Calculated properties

[DFT-r2SCAN] GaAlIn₂Te₄ (C2) (remark: without LO-TO splitting): ω_max(Γ) = 314 cm-1